Computed values

CO/Si-terminated Mo3Si(110) with an O precoverage of 17.0 nm⁻², supercell area of 1.35 nm² by rev-vdW-DF2 (remark: the surface itself rearranges; the layer rearranges into a lower form than its reference; the search may have missed a lower arrangement of the layer; may include a further rebuilding of the surface) → minimum adsorbate–surface C–Si distance 2.03 angstrom, length of the C–O bond in the adsorbed state 1.13 angstrom
reaction Ni(tmeda)Cl* → NiCl* + tmeda* on Ni(111), tmeda: tetramethylethylenediamine by RPBE//rev-vdW-DF2 (remark: only an estimate, as no saddle converged) → barrier height from the adsorbed reactant to the transition state 1.58 eV
Sc at the Σ5 symmetric tilt grain boundary with [001] tilt axis and (210) GB plane in bcc Mo, areal solute density 1/0.89 nm⁻² by DFT (PBEsol) (remark: only its sign in r2SCAN was checked against measurements) → Rice-Wang change in work of separation per solute atom, solute left in its as-cleaved position (negative if embrittling) -0.67 eV
the gas-phase protolysis MoOCl3 + (CH3)2NNH2 → MoO(CH3N(CH3)NH)Cl2 + HCl by ωB97X-D3(BJ) → reacting Mo-Cl bond length in reactant 1 2.24 angstrom, MBO(Mo–Cl) for the reacting bond in the first reactant 1.09, q_Hirshfeld(Mo) in the first reactant 0.76 e, second reactant's reacting H–N bond length 1.01 angstrom, Mayer bond index for the H-N bond that reacts in the second reactant 0.99
aqueous-phase rupture of the Nb–N linkage in NbO(OH)2-NHNbO(OH)2, a molecular model of surface-oxidised niobium nitride, by H2O2 whose O–O bond stays unbroken, pathway other than the lowest located, new ligand first coordinates at the metal center, 3 additional waters treated explicitly, 1 molar etchant by LC-ωPBE-D3(BJ)/SMD//B3LYP-D4 (remark: this method missed its lab check; the metal has fewer neighbors than in many solids, so may react far more easily than its film; the metal may hold too few waters; ωB97M-V's barriers on metals are below measured ones; forms with a further bridge, which can be much lower, were left out) → Δ‡G at 25 °C (greatest increase from the reactants or any preceding local minimum) 47.3 kJ/mol
As_Ga near the interface of Al2O3-capped, cation-terminated In0.5Ga0.5As(001), d = 3.1 Å into In0.5Ga0.5As, measured from interface 1 (Al2O3 on the upper, cation-terminated (001) face of In0.5Ga0.5As) by DFT (r2SCAN) (remark: one site in one model; shallow levels aren't counted) → stable charge from the valence band maximum to the conduction band minimum of In0.5Ga0.5As 1 e
amorphous In-Ga-Zn-O (In:Ga:Zn = 1:4:1), O atom (bonded to 1 In and 3 Ga; 2.94 Å from the defect) at an O vacancy (charge 0; the missing O was bonded to 1 In and 2 Ga; nearest metals Ga at 1.8 Å, In at 1.8 Å, Ga at 2.6 Å, Ga at 3.3 Å and Ga at 3.3 Å) by HSE06 on r²SCAN geometries (remark: such values missed their lab check; a learned potential made the glass) → ¹⁷O quadrupolar coupling constant C_Q 3.46 MHz
MoO(OH)3Cl + H2O → MoO(OH)4 + HCl (gas-phase protonolysis) by r²SCAN-D4//ωB97X-D3(BJ) (remark: the same calculation in ωB97M-V missed its lab check on transition metals' reaction enthalpies) → enthalpy change from reactants to products at 298 K 30.9 kJ/mol
3C-SiC (F-43m) containing 3.0×10²¹ cm⁻³ of substitutional O_Si (6.25% of the Si sublattice), ordered uncharged dopants of point symmetry mm2, r2SCAN-optimized lattice of the undoped material, spin-orbit effects ignored by HSE06 on r²SCAN geometries (remark: not checked against measurements) → atom-projected weight of O at the conduction band edge E_C 2.2 %, exchange splitting of the conduction band minimum (minority minus majority spin) -0.027 eV
β-Ga2O3, K substitutional on Ga, Ga site in a shell of 6 O, mean radius 2.00 Å, charge states +1 and 0 with net moments of 1 μB and 0 μB respectively by hybrid DFT (HSE06) (remark: the same atoms are lower as another defect; such energies were too low in their lab check) → vertical emission energy for radiative electron capture at charge state +1 1.83 eV, vertical defect-to-conduction-band transition energy, initial charge 0 4.19 eV
Ga-Zn-O in the amorphous phase (Ga:Zn at. ratio 1:1), Ga atom (with a share of the trapped electrons; neighbours O at 1.81, 1.86 and 1.88 Å; nearest metal Zn at 2.60 Å; 1.24 Å from the defect) at an O vacancy (charge 0; the missing O was bonded to 2 Ga and 1 Zn; nearest metals Ga at 1.2 Å, Ga at 1.6 Å, Zn at 2.1 Å, Zn at 2.8 Å and Ga at 3.2 Å) by r²SCAN ΔSCF (remark: not checked against measurements; a learned potential made the glass) → Ga 2p chemical shift in binding energy, referenced to the average of all Ga sites in the defect-free film -0.33 eV
Ge substituting for Ru in amorphous Ru70Ta30, average over sites by DFT (r2SCAN) (remark: a learned potential made the glass) → Bader charge on the Ge atom -0.15 e, Bader volume of Ge 13.9 Å³, magnetic moment of Ge 0 μB, nearest-neighbor distance of Ge 2.46 angstrom
Bi-doped β-Ga2O3 (C2/m, 8.33% of Ga sites substituted, 3.2×10²¹ cm⁻³), neutral dopants periodically arranged on sites with 6-fold oxygen coordination, undoped lattice constants from r2SCAN, SOC omitted by TASK on r²SCAN geometries (remark: not checked against measurements) → mean energy of the Bi p level in the conduction band above the valence band edge 7.35 eV, bottom of the Bi p level in the conduction band (above the valence band edge) 6.36 eV, top of the Bi p level in the conduction band above the valence band edge 8.40 eV, Bi p-level occupancy in the conduction band 0.0 %, share on Bi of the Bi p level in the conduction band 31 %
Co substituting for Si at the (113) twin boundary in C54 TiSi2, one solute atom per 0.72 nm², with a the shortest axis and c the longest by DFT (PBEsol) (remark: not checked against measurements) → energy change on moving the solute from a substitutional site in bulk TiSi2 to the most stable segregation site -2.61 eV
amorphous In-Ga-Zn-O (In:Ga:Zn = 5:1:3), O atom (bonded to 4 In; to 3 In without the defect; 3.60 Å from the defect) at interstitial H (charge +1; as a hydroxyl; nearest metals In at 2.6 Å, In at 2.6 Å, In at 2.7 Å, In at 2.7 Å and In at 2.8 Å) by DFT (r2SCAN) (remark: not checked against measurements; a learned potential made the glass; without the cell's charged background, about 0.2 eV higher per unit of positive charge; with the core hole its sign may differ) → O 1s XPS binding energy shift (initial-state approximation) referenced to the mean of all O sites in the defect-free film 0.02 eV, initial-state contribution to the O 1s binding energy shift, referenced to the same atom with no defect present 0.60 eV
atomic H adsorbed on Ru(10-15) precovered with 1.2 cymene per nm², 1.69 nm² cell, cymene: p-cymene by rev-vdW-DF2 → q_ads (Bader) -0.29 e, change in surface work function after adsorption -0.06 eV, highest harmonic wavenumber of the adsorbate 1130 cm⁻¹